| crystal | space group | case | functional | heat of solution of Ge on Si's site [eV] | heat of solution of Ge on Si's site at saturation [eV] | change of volume by one atom of Ge on Si's site [Å³] |
|---|---|---|---|---|---|---|
| WSi | P4/nmm | dilute Ge solute | r2SCAN | 0.35 | 0.35 | 2.3 |